Computed values

Crystal  System  Functional  Remark  Result
non-crystalline aluminum-oxygen (40 at.% Al and 60 at.% O)  Br at the O position (Br(O))  hybrid DFT (HSE06)  this method missed its lab check; a learned potential made the glass; only 2 of 6 sites gave a value  standard deviation over sites of the vertical level above valence band (charge 0 to +1) 0.98 eV
amorphous AlN  electrons trapped by the film itself  hybrid DFT (HSE06)  this method missed its lab check in oxides; a learned potential made the glass  standard deviation over sites of the vertical level above valence band (charge -1 to 0) 0.28 eV; standard deviation over sites of the vertical level above valence band (charge -2 to -1) 0.51 eV
non-crystalline aluminum-hafnium-oxygen (25 at.% Al, 12.5 at.% Hf and 62.5 at.% O)  Zr at the Hf position (Zr(Hf))  hybrid DFT (HSE06)  this method missed its lab check; a learned potential made the glass  standard deviation over sites of the vertical level above valence band (charge -1 to 0) 0.26 eV
non-crystalline Si3N4  Au at the Si position (Au(Si))  hybrid DFT (HSE06)  this method missed its lab check in oxides; a learned potential made the glass; only 3 of 6 sites gave a value  standard deviation over sites of the vertical level above valence band (charge -1 to 0) 0.11 eV